Computed values

Task: estimate the r2SCAN result for monoclinic ordered Hf₀.₅Ti₀.₅N (space group C2/m, #12).
Answer: net spin moment 0.00 μ_B/atom

Q: What does r²SCANh give for tetragonal Al₁₆Si₈TeSe₇ (space group I4̄, #82)?
A: The net spin moment is 0.00 μ_B/atom.

Q: What does r²SCAN+rVV10 give for monoclinic Al₂O₃ (space group Cc, #9)?
A: The net spin moment is 0.00 μ_B/atom.

Task: estimate the r2SCAN result for trigonal Ba₃Ga₃SbSi₂O₁₄ (space group P321, #150).
Answer: net spin moment 0.00 μ_B/atom

Q: What does r²SCAN+rVV10 give for trigonal PrIrCl (space group P3̄m1, #164) (remark: 4f moments left out)?
A: The net spin moment is 0.00 μ_B/atom.

Task: estimate the r2SCAN result for triclinic Pd₄Cu₅Al (space group P1̄, #2).
Answer: net spin moment 0.00 μ_B/atom

Task: estimate the r²SCAN+U result for triclinic Li₂ZnW₂O₈ (space group P1̄, #2).
Answer: net spin moment 0.00 μ_B/atom

Task: estimate the r2SCAN result for Y16Zr15SiO56 (space group R-3m).
Answer: net spin moment 0.00 μ_B/atom

Task: estimate the r²SCAN+U+rVV10 result for rhombohedral Mg₂MnWO₆ (space group R3, #146).
Answer: net spin moment 0.00 μ_B/atom

Q: What does r2SCAN give for L12 Pt₃Sn?
A: The net spin moment is 0.00 μ_B/atom.

Task: estimate the HSE06 result for orthorhombic GaAlAsP (space group I2₁2₁2₁, #24).
Answer: net spin moment 0.00 μ_B/atom

Task: estimate the r²SCAN+rVV10 result for MgP4O6Cl10 (space group P-1).
Answer: net spin moment 0.00 μ_B/atom

Task: estimate the r2SCAN result for orthorhombic Y₄MgAg₃ (space group Pmmm, #47).
Answer: net spin moment 0.00 μ_B/atom

Q: What does r²SCAN+rVV10 give for orthorhombic Sr₃Ag₄Sn₄ (space group Immm, #71)?
A: The net spin moment is 0.00 μ_B/atom.

Task: estimate the r²SCAN+rVV10 result for monoclinic ScTeSe₄ (space group C2/m, #12).
Answer: net spin moment 0.00 μ_B/atom

Task: estimate the r²SCAN+D4 result for AgBi3 (space group Imm2).
Answer: net spin moment 0.00 μ_B/atom